First-principles data

OFR2 run on Ba2OsInO6 (Fm-3m) (remark: not the ground state) finished: computed largest gap near EF = 0.427 eV, computed HOMO-LUMO gap = 0.427 eV
PBEsol run on TiSiO4 (P63mc), neutral titanium vacancy, 36-atom supercell finished: total spin moment per cell = 3.998 μ_B, largest atomic spin magnetic moment = 0.711 μ_B
r²SCAN run on Sc3GaO (P63/mmc), neutral oxygen vacancy, 30-atom supercell finished: average outward displacement of the defect's nearest neighbors = 0.015 Å, largest displacement of a host atom = 0.077 Å
LDA run on MoCr4Pt (F-43m), tungsten dopant on a chromium site, substitution level 1/16 (remark: doubtful: it includes the strain energy of another functional's geometry) finished: energy of substitution = 0.69 eV
HSE06+D3(BJ) run on HfTiSnS6 (P3m1), neutral S vacancy (site 1 of 6), 36-atom cell, from the pure elements (remark: doubtful: it includes the strain energy of another functional's geometry) finished: energy of formation = 2.83 eV
PBEsol run on Tl2WBr6 (I4/m) finished: average volume per atom = 29.1 Å^3/atom
HSE06 run on (10-11)-oriented Ta3Nb4Co6 surface (R-3m), film thickness 8.4 Å finished: WF = 4.14 eV
rev-vdW-DF2 run on Ca4Bi3SbSe8F4 (I4mm) finished: mixing energy relative to CaBiSe2F and CaSbSe2F in the P4/nmm structure = 1.851 meV atom⁻¹
rev-vdW-DF2 run on MoOCl4 (I4) (remark: doubtful) finished: hole eff. mass (directional harmonic avg.) = 5.402 m_e
HSE12s run on WAl5 (P6322), ruthenium dopant on an aluminum site (site 1 of 3), substitution level 1/40 finished: D(E) averaged from about 0.4 eV below to about 0.4 eV above EF = 0.249 states/eV per atom
PBEsol run on (11-20)-oriented BaLa2Co surface (R-3m), film thickness 6.0 Å finished: surface energy γ = 0.68 J m-2
PBEsol run on MgCd2HgS4 (Pm), antimony dopant on a magnesium site, substitution level 1/4 finished: computed largest gap near EF = 1.039 eV, computed HOMO-LUMO gap = 0.000 eV